r2SCAN meta-GGA predicts that K3TmNb2O8 (P-3m1) (remark: 4f levels left out) has a calculated band gap of 4.91 eV. GW (G0W0@r2SCAN) gives HgAsP (P3m1) a calculated least direct gap of 1.69 eV, a quasiparticle weight at valence top of 0.76, a quasiparticle weight at conduction bottom of 0.79, a calculated band gap with spin-orbit coupling of 0.90 eV and a calculated least direct gap with spin-orbit coupling of 1.63 eV.